DFT results

- BaGeO3 (R-3m, no. 166), with the lattice vectors of BaSiO3: HSE06+BSE 589 nm refractive index with excitonic contributions included 1.988; vs measured: unstrained BaGeO3 (hexagonal): refractive index 1.726 (at 589 nm, greatest principal value)